HSE06 on r2SCAN+rVV10 geometries run on antipolar orthorhombic (Pbca) Hf0.5Zr0.5O2 with Y on 12.5% of the cation sites, Ti on 6.25% of the cation sites and compensating vacancies on 3.12% of the O sites, stress-free, one quasi-random Hf13Zr13Y4Ti2O62 cell (remark: not checked against measurements) finished: energy difference from the polar Pca2_1 phase, E − E(Pca2_1) = -6.9 meV per formula unit
r2SCAN run on amorphous indium gallium oxide with an atomic In:Ga ratio of 1:1, In atom (bonded to 6 O; 2.73 Å from the defect) at interstitial H (charge -1; as a hydroxyl; nearest metals Ga at 2.6 Å, In at 2.6 Å, In at 2.6 Å, In at 2.7 Å and In at 3.2 Å) (remark: such values missed their lab check, which had only other elements; a learned potential made the glass; it may ionize in a larger cell; metals trap two of the electrons, and in HSE06 such forms are almost never as stable as charge +1) finished: ¹¹⁵In quadrupolar coupling constant C_Q = -97 MHz, EFG asymmetry parameter η = 0.33
harmonic transition-state theory on RPBE//rev-vdW-DF2 run on Si-terminated NbSi₂(101̄2) surface reaction Cp → cyclo[CCHCHCHCH] + H (all species adsorbed) (remark: the surface itself rearranges) finished: log₁₀(k_−1/s⁻¹), reverse step, per site with θ = 1 for each reacting adsorbate, T = 300 °C = 5.2
rev-vdW-DF2//PBE0-D3(BJ) run on gas-phase reaction NiF2 → NiF + F finished: reaction enthalpy at 298 K = 506.0 kJ/mol